{"compound": "W(CH3)6(g) + 3 CH3CH2OH(g) → W(s) + 3 CH3CHO(g) + 6 CH4(g)", "method": "ωB97M(2) with measured sublimation enthalpies", "remark": "the same calculation in ωB97M-V missed its lab check", "reaction enthalpy at 298 K [eV]": -4.92}
{"compound": "reaction Sc(MeCp)3(g) + SiH3N(CH3)2(g) → ScSi(s) + 3 cyclo[C(CH2)CHCHCHCH](g) + CH3NCH2(g) + 7/2 H2(g)", "method": "ωB97M(2) with measured sublimation enthalpies and rev-vdW-DF2's formation energy of the solid", "remark": "the same calculation in ωB97M-V missed its lab check", "reaction enthalpy at 298 K [eV]": 6.85}
{"compound": "the reaction MoH2Cp2(g) + 10 O2(g) → Mo(s) + 10 CO2(g) + 6 H2(g)", "method": "CCSD(T) with measured sublimation enthalpies", "reaction enthalpy at 298 K [eV]": -43.29}
{"compound": "the reaction Pt(CH3)2(cod)(g) + 10 H2O(g) → Pt(s) + 10 CO(g) + 19 H2(g)", "system": "cod: 1,5-cyclooctadiene", "method": "CCSD(T) with measured sublimation enthalpies", "reaction enthalpy at 298 K [eV]": 12.22}
{"compound": "the reaction 5 TiI4(g) + 23 SiH3N(CH3)2(g) → Ti5Si3(s) + 23 CH3NCH2(g) + 20 SiH3I(g) + 16 H2(g)", "method": "ωB97M-V with measured sublimation enthalpies and rev-vdW-DF2's formation energy of the solid", "remark": "this method missed its lab check", "reaction enthalpy at 298 K [eV]": 28.64}
{"compound": "the reaction 2 Ni(iPr-dad)2(g) + 9/2 [AlH(CH3)2]2(g) → Ni2Al3(s) + 6 AlH2(CH3)(g) + 12 CH3CCH(g) + 8 HCN(g) + 41/2 H2(g)", "system": "iPr-dad: 1,4-diisopropyl-1,4-diazabutadiene", "method": "ωB97M-V with measured sublimation enthalpies and rev-vdW-DF2's formation energy of the solid", "remark": "this method missed its lab check", "reaction enthalpy at 298 K [eV]": 42.69}
{"compound": "the reaction Cu(hfac)(vtms)(g) + 4 O2(g) + 5/3 NH3(g) → Cu(s) + vtms(g) + 5 CO2(g) + 5/6 N2(g) + 6 HF(g)", "system": "hfac: hexafluoroacetylacetonate, vtms: vinyltrimethylsilane, SiC5H12", "method": "CCSD(T) with measured sublimation enthalpies", "reaction enthalpy at 298 K [eV]": -19.51}
{"compound": "the reaction RhCp(CO)2(g) + 11/8 O2(g) → Rh(s) + 3/4 CpH(g) + 5/4 CO2(g) + 2 CO(g) + 1/4 H2O(g)", "method": "ωB97M-V with measured sublimation enthalpies", "remark": "this method missed its lab check", "reaction enthalpy at 298 K [eV]": -5.66}
{"compound": "the reaction CoCp(CO)2(g) + 2/3 Si3H8(g) → CoSi2(s) + CpH(g) + 2 CO(g) + 13/6 H2(g)", "method": "ωB97M-V with measured sublimation enthalpies and rev-vdW-DF2's formation energy of the solid", "remark": "this method missed its lab check", "reaction enthalpy at 298 K [eV]": -2.05}